DFT results

According to HSE06 on r²SCAN geometries, an O atom (bonded to 2 Ga and 1 Zn; 3.11 Å from the defect) at an O vacancy holding one H (charge -1; as H on metal; the missing O was bonded to 1 Ga and 2 Zn; nearest metals Zn at 1.3 Å, Zn at 1.6 Å, Ga at 1.7 Å, In at 3.1 Å and Zn at 3.5 Å) in reduced-density amorphous InGaZnO4 (ρ = 5.24 g cm⁻³) (remark: such values missed their lab check; a learned potential made the glass; metals trap two of the electrons, and in HSE06 such forms are almost never as stable as charge +1) has an oxygen-17 quadrupolar coupling C_Q of 3.87 MHz. According to HSE06 on r²SCAN geometries, an O atom (bonded to 2 In and 2 Zn; 3.71 Å from the defect) at interstitial H (charge -1; as H on metal; nearest metals Zn at 1.8 Å, In at 1.8 Å, In at 2.8 Å, Ga at 2.9 Å and In at 3.0 Å) in amorphous In-Ga-Zn oxide (In:Ga:Zn = 4:1:1) (remark: such values missed their lab check; a learned potential made the glass; usually not the lowest form at this charge) has an oxygen-17 quadrupolar coupling C_Q of 2.89 MHz. According to HSE06 on r²SCAN geometries, an O atom (bonded to 1 Ga and 3 Zn; 3.92 Å from the defect) at an O vacancy holding two H (charge +2; as one H on metal and a hydroxyl; the missing O was bonded to 1 Ga and 3 Zn; nearest metals Ga at 1.9 Å, Zn at 1.9 Å, Zn at 2.1 Å, Zn at 2.8 Å and Zn at 3.3 Å) in amorphous Ga-Zn oxide (Ga:Zn = 1:2) (remark: such values missed their lab check; a learned potential made the glass) has an oxygen-17 quadrupolar coupling C_Q of 3.18 MHz. At the LAK on r²SCAN geometries level, an O atom (neighbours In at 2.06 Å (which has 5 O), Zn at 2.07 Å (4 O), In at 2.13 Å (5 O), In at 2.30 Å (6 O); 2.76 Å from the defect) at interstitial H (charge -1; as H on metal; nearest metals Zn at 1.7 Å, Zn at 1.8 Å, In at 2.4 Å, In at 3.2 Å and Ga at 3.2 Å) in amorphous In-Ga-Zn oxide (In:Ga:Zn = 4:2:3) (remark: such values missed their lab check; a learned potential made the glass; usually not the lowest form at this charge; includes a lasting rearrangement of the glass; the sign means little, as η is near 1) shows an oxygen-17 quadrupolar coupling C_Q of 1.98 MHz and an asymmetry parameter of the nuclear quadrupole interaction of 0.81. According to LAK on r²SCAN geometries, an O atom (bonded to 1 Ga and 3 Zn; 2.79 Å from the defect) at an O vacancy holding one H (charge -1; as H on metal; the missing O was bonded to 1 In and 3 Zn; nearest metals Ga at 1.5 Å, In at 1.8 Å, Zn at 2.5 Å, Zn at 2.6 Å and Zn at 3.3 Å) in amorphous 1:1:4 indium-gallium-zinc oxide (remark: such values missed their lab check; a learned potential made the glass; metals trap two of the electrons, and in HSE06 such forms are almost never as stable as charge +1) has an oxygen-17 quadrupolar coupling C_Q of 2.56 MHz. At the r²SCAN level, an O atom (bonded to 2 In and 2 Zn; 4.00 Å from the defect) at an O vacancy holding one H (charge +1; as H on metal; the missing O was bonded to 2 Ga and 1 Zn; nearest metals Ga at 1.7 Å, Ga at 1.9 Å, Zn at 2.0 Å, In at 3.2 Å and Zn at 3.4 Å) in amorphous 1:1:2 indium-gallium-zinc oxide (remark: such values missed their lab check; a learned potential made the glass) shows an oxygen-17 quadrupolar coupling C_Q of -1.97 MHz and an asymmetry parameter of the nuclear quadrupole interaction of 0.82. At the LAK on r²SCAN geometries level, an O atom (bonded to 2 Ga and 2 Zn; 3.23 Å from the defect) at interstitial H (charge +1; as a hydroxyl; nearest metals Zn at 2.4 Å, Zn at 2.5 Å, Zn at 2.7 Å, Ga at 2.9 Å and In at 2.9 Å) in amorphous 1:3:6 indium-gallium-zinc oxide (remark: such values missed their lab check; a learned potential made the glass) shows an oxygen-17 quadrupolar coupling C_Q of 2.58 MHz. At the HSE06 on r²SCAN geometries level, an O atom (bonded to 2 In and 1 Ga; 3.63 Å from the defect) at interstitial H (charge +1; as a hydroxyl; nearest metals Ga at 2.3 Å, Zn at 2.5 Å, Zn at 2.9 Å, In at 3.0 Å and In at 3.1 Å) in amorphous 2:2:1 indium-gallium-zinc oxide (remark: such values missed their lab check; a learned potential made the glass) shows an oxygen-17 quadrupolar coupling C_Q of 5.37 MHz.